DFT results

Task: estimate the rMS-RPBEl result for the (110) face of vanadium chromium iron silicide (VCrFeSi) (space group F-43m, cubic) (6.0 Å thick) (remark: doubtful).
Answer: magnetic moment 0.60 μB per atom

Task: estimate the BEEF-vdW result for Na2FrSbS4 (space group I-42m, tetragonal).
Answer: calculated widest gap near the Fermi level 2.394 eV and calculated gap between filled and empty levels 2.394 eV

Task: estimate the r²SCAN result for Sb_P in Ag3PS4 (space group Pmn2_1, orthorhombic) (1 out of 4).
Answer: substitution energy 0.79 eV

Q: What does r²SCAN give for calcium lead sulfide (CaPb4S5) (space group I4/m, tetragonal)?
A: The lattice constant a is 9.373 Å and the lattice constant c is 5.930 Å.